At the LC-ωPBE-D3(BJ)/SMD//B3LYP-D4 with no outer waters level, the ligand-exchange equilibrium [Zr(OH)$_{2}$(H$_{2}$O)$_{6}$]²⁺ + C$_{2}$H$_{2}$O$_{4}$ ⇌ [Zr(C$_{2}$O$_{4}$)(H$_{2}$O)$_{6}$]²⁺ + 2 H$_{2}$O in water (ligand, in any protonation state: oxalate) (remark: not checked against measurements, and ωB97M-V/SMD's mean absolute error on binding constants is 8.1 log units) shows a log10 of the equilibrium constant at 25 °C of 11.8.